According to detailed balance with unit sticking on optB88-vdW//rev-vdW-DF2, surface-bound Al(N(CH3)2)2(Me-amd) on RuAl(110) terminated by both aluminum and ruthenium atoms (Me-amd: N,N'-dimethylacetamidinate) (remark: the same calculation in rev-vdW-DF2 missed its lab check on binding energies) has a log10 of the desorption rate constant in s⁻¹ (200 °C) of -4.9, a log10 of the desorption rate constant in s⁻¹ (300 °C) of 0.0 and a log10 of the desorption rate constant in s⁻¹ (400 °C) of 3.4.